r2SCAN+rVV10 run on α-cristobalite SiO2(101) with 4.9 single silanols per nm², band of the antisymmetric deformation of CH3 bonded to C (2 modes per cell) at the reacting site after the step O-SiMe3* + ZnEt2 → O-ZnEt* + SiMe3Et (earlier: SiMe3(NMe2) binds at O-H and loses NMe2 as HNMe2), 1.6 nm² cell (remark: not checked against measurements; the product may have lower forms) finished: infrared band strength per cell for out-of-plane polarisation = 2.1 km/mol